crystal; symmetry; case; functional; remark; result
Ba3PtO4; I4/mmm; substitutional Fe on the Pt site, 1 out of 4; PBEsol+U; -; "total spin magnetic moment of the cell 4 μB; maximum local spin moment 3.607 μB"
SrAgCu2; R3m; -; GGA-PBEsol; -; average volume per atom 21.1 Å3/atom
In2Ga3Al2N7; Cm; neutral missing N atom (next to 3 Ga and 1 In), supercell of 42 atoms; mBEEF; -; "calculated widest DOS gap near the Fermi level E_F 2.059 eV; calculated highest occupied to lowest unoccupied eigenvalue gap 0.000 eV"
In2Al2PAs3; P-4m2; -; evGW0@r2SCAN; -; calculated band-gap energy 1.79 eV
Se; P212121; neutral Se interstitial, 32-atom cell, from the pure elements; LDA; doubtful: it includes the strain energy of another functional's geometry; formation energy -0.08 eV
MnFe2Ni3(100); P4/nmm; thickness t = 10.4 Å; GGA-PBEsol; -; WF 4.64 eV
HfTi3C2As2(11-20); P3m1; thickness t = 8.0 Å; HSE06; -; density of electronic states g(E) within roughly 0.2 eV on either side of the Fermi level 0.267 states/eV per atom
Cs2PdS2; Cmc2_1; -; HSE06; -; "unit-cell parameter a 3.711 Å; unit-cell parameter b 12.71 Å; c 12.85 Å"
La4PtNi2Pd; Pmm2; -; GGA-PBEsol; -; "density of electronic states g(E) within roughly 0.4 eV on either side of the Fermi level 0.788 states/eV per atom; polycrystalline shear modulus in the Voigt-Reuss-Hill approximation 19.32 GPa; Hill-averaged Young's modulus 53.33 GPa; ω_max(Γ) of the simulation cell 131.6 1/cm; formation energy referenced to the Pmm2 phases of La4PtPd3 and La4PtNi3 9.502 meV per atom; Poisson's ratio from the Hill-averaged bulk and shear moduli 0.380"
rhombohedral double perovskite Ba2BiTaO6; -; substitutional Sr on the Ta site, 1 out of 4; r2SCAN+D3(BJ)-ATM; -; "total spin magnetic moment of the cell 2.985 μB; maximum local spin moment 0.295 μB"
platinum ditelluride; P-3m1; substitutional Lu on the Pt site, 1 out of 9; LDA; -; density of electronic states g(E) within roughly 0.4 eV on either side of the Fermi level 0.410 states/eV per atom
TiRuCoGe(110); F-43m; thickness t = 4.2 Å; GGA-PBEsol; -; "density of electronic states g(E) within roughly 0.2 eV on either side of the Fermi level 0.641 states/eV per atom; maximum local spin moment 0.000 μB"